r2SCAN predicts that interstitial H in amorphous In-Sn-Zn oxide (In:Sn:Zn = 3:1:2) (145-atom sample no. 3, Fermi level at the conduction band minimum, against ½H2) (remark: a learned potential made the glass; not checked against measurements) has a formation energy E^f[X^q] of the lowest-energy site, q = +1 of -1.47 eV and a formation energy at the most stable site in charge state -1 (hydride only at charge -1) of 1.33 eV.